Calculated properties

1. monoclinic zirconium triselenide (P21/m): r²SCAN+rVV10 crystallographic density Dx 5.66 g/cm³, formation energy ΔEcp relative to the most competing phases -62 meV/atom, E_coh 4.76 eV/atom